Simulation summary

free-standing (110)-oriented anatase TiO₂ film (I41/amd, 18 cation layers thick), bare | one-shot HSE06 on r²SCAN+rVV10 orbitals and geometries (remark: not checked against measurements; the k-mesh can miss a band edge) | ionisation energy (mean of both faces) 7.96 eV
isolated slab of 6 cation layers cleaved from bulk rutile GeO₂ (P42/mnm) along the (001) plane, bare | r²SCAN+rVV10 (remark: not checked against measurements; the k-mesh can miss a band edge) | ionisation energy (mean of both faces) 7.35 eV | electron affinity (mean of both faces) 6.02 eV | calculated band gap (counting any surface states) 1.33 eV
a free-standing (001) film of 6 cation layers cut from polar orthorhombic (Pca21) HfO2, polar axis c, in-plane lattice relaxed, with areas as cut, bare, faces named by its polarization as cut | r²SCAN+rVV10 (remark: not checked against measurements; the film left that phase as it relaxed, and what it became depends on the search; the k-mesh can miss a band edge) | ionisation energy (polarization's positive face) 7.91 eV | ionisation energy (polarization's negative face) 7.91 eV | electron affinity (polarization's positive face) 3.30 eV | electron affinity (polarization's negative face) 3.30 eV | calculated band gap (counting any surface states) 4.60 eV
freestanding (110)-oriented tetragonal Hf₀.₅Zr₀.₅O₂ (P42/nmc) thin film with a thickness of 6 cation layers, indexed on a 3.6 × 3.6 × 5.2 Å cell, Hf and Zr in alternate planes, with 3 H2O taken up on each face per 26 Å² cell | HSE06 on r²SCAN+rVV10 geometries (remark: this method missed its lab check; some molecules are loosely bound and turn easily; sensitive to the arrangement of H; the k-mesh can miss a band edge) | ionisation energy (from the bulk band edge, face with the higher vacuum level) 7.08 eV | ionisation energy (from the bulk band edge, face with the lower vacuum level) 6.76 eV
slab model of the monoclinic ZrO₂ (001) surface (P21/c, free-standing, 6 cation layers), with 2 H2O taken up on each face per 27 Å² cell | r²SCAN+rVV10 (remark: the same calculation in HSE06 missed its lab check; sensitive to the arrangement of H; the k-mesh can miss a band edge) | ionisation energy (from the bulk band edge, mean of both faces) 6.39 eV
unsupported (100) thin film of β-phase (C2/m) Ga₂O₃ with a thickness of 6 cation layers, indexed on a 12.2 × 3.0 × 5.8 Å cell, 2×1 cell, with 1 × (O replaced by 2 F) on each face per 35 Å² cell | r²SCAN+rVV10 (remark: the same calculation in HSE06 missed its lab check; the k-mesh can miss a band edge) | ionisation energy (from the bulk band edge, mean of both faces) 9.56 eV